First-principles data

DFT (PBEsol) predicts that the TaRu2Al(110) surface (P4/mmm) (4.4 Å thick layer) has a work function Φ of 4.7 eV.

DFT (PBEsol) predicts that the (001) surface of In (Im-3m) (5.6 Å film) (remark: doubtful) has a work function Φ of 4.1 eV. When In (I4/mmm) is measured, the work function is 4.1 eV.

DFT (PBE) predicts that a (100)-oriented film of RuCoSi2 (around 9 Å in thickness) has a work function Φ of 4.4 eV.

DFT (PBEsol) predicts that a (001)-oriented film of cerium monotelluride (CeTe) (around 12 angstroms thick, outermost tellurium swapped out for nitrogen) has a work function Φ of 1.8 eV.

vdW-DF-cx predicts that a sheet of PdNb2S6 (C2/m) (2 layers) has a work function Φ of 5.7 eV.

rev-vdW-DF2 predicts that a 2D sheet of Pt3Se4Te2 (P3m1) (1L) (remark: doubtful) has a work function Φ of 5.0 eV.

DFT (PBEsol) predicts that the FeCo2Ni4(11-20) surface (R-3m) (4.9 Å thick layer) has a work function Φ of 4.5 eV.

PBEsol+D3 predicts that the LiAg(001) surface (I4_1/amd) (6.0 Å thick layer) has a work function Φ of 3.3 eV.

DFT-LDA gives a 2D sheet of TaMoSe4 (Cm) (2-layer) a work function Φ of 5.7 eV.

DFT (PBE) predicts that the B2AsSb(11-20) surface (R3m) (5.3 Å thick layer) has a work function Φ of 5.3 eV.

DFT (PBEsol) predicts that Br_S in a sheet of hafnium(IV) sulfide (HfS2) (1 out of 24) (remark: doubtful) has a work function Φ of 5.1 eV.

DFT (PBE) predicts that the RuIrNiCu(110) surface (Pmm2) (8.7 Å thick layer) has a work function Φ of 5.1 eV.

DFT (PBE) predicts that the PbSiGe2(11-20) surface (R3m) (8.3 Å thick layer) has a work function Φ of 4.5 eV.

DFT (PBE) gives a (311)-oriented film of gold (Au) (around 12 angstroms thick, outermost gold swapped out for iron) a work function Φ of 4.4 eV.

DFT (PBEsol) predicts that the AuCu(11-20) surface (P-6m2) (8.6 Å thick layer) has a work function Φ of 4.9 eV.

revPBE predicts that a 2D sheet of ZrTiSe4 (P2/m) (2-layer) (remark: doubtful) has a work function Φ of 5.2 eV.

AM05 gives the (010) surface of CoPdSi2 (P21/m) (9.9 Å film) a work function Φ of 4.7 eV.

DFT-LDA gives the (110) surface of niobium monophosphide (NbP) (I4_1md) (5.9 Å thick layer) a work function Φ of 4.2 eV.

DFT (PBEsol) gives the IrNiGaBi(100) surface (Pmn2_1) (3.9 Å thick layer) a work function Φ of 4.0 eV.

DFT (PBE) gives the η2-AlCu(100) surface (4.0 Å thick layer) a work function Φ of 4.3 eV.

r2SCAN meta-GGA predicts that the (001) surface of Hf3CN2 (Immm) (4.8 Å film) has a work function Φ of 2.8 eV.

DFT (PBEsol) gives a neutral Ge-on-Te antisite in a sheet of Ge4S2SeTe (32-atom cell) a work function Φ of 4.5 eV.

DFT (PBE) predicts that the (10-10) surface of PtCrSb2 (P-3m1) (7.1 Å film) has a work function Φ of 4.7 eV.

RPBE predicts that a (001) film of Fe (about 7 Å thick, with Ti for the outermost Fe) (remark: doubtful) has a work function Φ of 4.1 eV.